compound	symmetry	method	result	experiment
Ruddlesden–Popper Sn2Ba3O7	-	r²SCAN+rVV10	calculated density 6.87 g/cm3; formation energy with respect to competing phases -1 meV atom⁻¹; atomization energy per atom 5.40 eV/atom	-
TmRuP	Pnma	DFT-r2SCAN	calculated density 10.17 g/cm3; formation energy with respect to competing phases 67 meV atom⁻¹; density of states at the Fermi level 0.36 per eV per atom	-
GaCdSbTe	R3m	r²SCAN+rVV10	calculated density 5.72 g/cm3; formation energy with respect to competing phases 42 meV atom⁻¹; atomization energy per atom 2.73 eV/atom	-
Sn2HgMgP4	I-4	DFT-r2SCAN	calculated density 4.83 g/cm3; formation energy with respect to competing phases 36 meV atom⁻¹; atomization energy per atom 2.99 eV/atom	-
CdBi7Ge8Te20	P3m1	r²SCAN+D4	calculated density 7.02 g/cm3; formation energy with respect to competing phases 60 meV atom⁻¹; density of states at the Fermi level 0.37 per eV per atom	-
GaCd2CuS4	I-4	DFT-r2SCAN	calculated density 4.65 g/cm3; formation energy with respect to competing phases 13 meV atom⁻¹; atomization energy per atom 3.33 eV/atom	-
CrCs2Cl4	I4/mmm	DFT-r2SCAN	calculated density 3.47 g/cm3; formation energy with respect to competing phases 12 meV atom⁻¹; atomization energy per atom 3.39 eV/atom; density of states at the Fermi level 0.11 per eV per atom	-
Cd2Si2AsP3	C2	DFT-r2SCAN	calculated density 4.26 g/cm3; formation energy with respect to competing phases 3 meV atom⁻¹; atomization energy per atom 3.33 eV/atom	-
TiNi4GeO8	Cm	r²SCAN+U	calculated density 5.54 g/cm3; formation energy with respect to competing phases 85 meV atom⁻¹	-
Bi3La5	P6_3/mcm	DFT-PBEsol	calculated density 8.31 g/cm3; formation energy with respect to competing phases -6 meV atom⁻¹; density of states at the Fermi level 1.18 per eV per atom	-
Bi2Sr5O2	P4/mmm	DFT-r2SCAN	calculated density 5.66 g/cm3; formation energy with respect to competing phases 56 meV atom⁻¹; atomization energy per atom 4.07 eV/atom	-
cubic perovskite SrSiO3	-	DFT-r2SCAN	calculated density 5.55 g/cm3; formation energy with respect to competing phases 284 meV atom⁻¹; atomization energy per atom 5.96 eV/atom	SrSiO3 (monoclinic, C2/c): density 3.65 g/cm³
ScO2	C2/m	r²SCAN+rVV10	calculated density 4.07 g/cm3; formation energy with respect to competing phases 60 meV atom⁻¹; atomization energy per atom 6.50 eV/atom	-
YIn11Mo12O48	Cmmm	r²SCAN+U	calculated density 6.22 g/cm3; formation energy with respect to competing phases 21 meV atom⁻¹	-
RbBa23Sr8O32	P4/mmm	DFT-r2SCAN	calculated density 5.69 g/cm3; formation energy with respect to competing phases 46 meV atom⁻¹; atomization energy per atom 5.10 eV/atom; density of states at the Fermi level 0.24 per eV per atom	-
Cu4MgGd	F-43m	DFT-r2SCAN	calculated density 7.78 g/cm3; formation energy with respect to competing phases -24 meV atom⁻¹; atomization energy per atom 3.75 eV/atom; density of states at the Fermi level 0.44 per eV per atom	-
weberite-type TaLa3O7	-	DFT-r2SCAN	calculated density 7.14 g/cm3; formation energy with respect to competing phases -52 meV atom⁻¹; atomization energy per atom 7.25 eV/atom	-
CaFe2O4-type Ho2BaO4	-	DFT-r2SCAN	calculated density 8.23 g/cm3; formation energy with respect to competing phases -3 meV atom⁻¹	-
LiCa7O16	P1	r²SCAN0	calculated density 3.10 g/cm3; formation energy with respect to competing phases 70 meV atom⁻¹	-
TlAsO3	R-3	DFT-r2SCAN	calculated density 6.46 g/cm3; formation energy with respect to competing phases -31 meV atom⁻¹; atomization energy per atom 3.95 eV/atom	-
AlCdAsTe	R3m	r²SCAN+rVV10	calculated density 5.09 g/cm3; formation energy with respect to competing phases 114 meV atom⁻¹; atomization energy per atom 3.11 eV/atom	-
La4Te3S	R-3m	r²SCAN+rVV10	calculated density 6.40 g/cm3; formation energy with respect to competing phases 16 meV atom⁻¹; atomization energy per atom 5.42 eV/atom; density of states at the Fermi level 0.55 per eV per atom	-
Ba2S3	I4_1md	DFT-r2SCAN	calculated density 4.22 g/cm3; formation energy with respect to competing phases 49 meV atom⁻¹; atomization energy per atom 4.50 eV/atom	density 4.13 g/cm³ (single crystal, X-ray density, X-ray diffraction)
CaPb2O3	Pnma	DFT-r2SCAN	calculated density 7.09 g/cm3; formation energy with respect to competing phases 67 meV atom⁻¹; atomization energy per atom 4.53 eV/atom	-
Sn3PdY3	C2/m	DFT-r2SCAN	calculated density 6.84 g/cm3; formation energy with respect to competing phases 11 meV atom⁻¹; atomization energy per atom 4.65 eV/atom; density of states at the Fermi level 0.45 per eV per atom	-
CeAu2In	Fm-3m	DFT-r2SCAN	calculated density 11.94 g/cm3; formation energy with respect to competing phases 1 meV atom⁻¹; atomization energy per atom 4.03 eV/atom; density of states at the Fermi level 0.58 per eV per atom	-
InCo8Hf3	P3m1	DFT-r2SCAN	calculated density 11.36 g/cm3; formation energy with respect to competing phases 44 meV atom⁻¹; atomization energy per atom 5.16 eV/atom; density of states at the Fermi level 0.95 per eV per atom	-
PbNi4O8	P-1	DFT-r2SCAN	calculated density 5.76 g/cm3; atomization energy per atom 4.42 eV/atom	-
Ni5NaAs3	Cmcm	DFT-r2SCAN	calculated density 6.93 g/cm3; formation energy with respect to competing phases -14 meV atom⁻¹; atomization energy per atom 4.02 eV/atom; density of states at the Fermi level 0.48 per eV per atom	-
Ta3C	R-3m	DFT-r2SCAN	calculated density 15.30 g/cm3; formation energy with respect to competing phases 98 meV atom⁻¹; atomization energy per atom 8.30 eV/atom; density of states at the Fermi level 0.44 per eV per atom	-
L10 AgAu	P4/mmm	DFT-r2SCAN	calculated density 14.58 g/cm3; atomization energy per atom 3.22 eV/atom; density of states at the Fermi level 0.261 per eV per atom	-
GaVNi2	I4/mmm	DFT-r2SCAN	calculated density 8.29 g/cm3; atomization energy per atom 4.51 eV/atom; density of states at the Fermi level 0.54 per eV per atom	-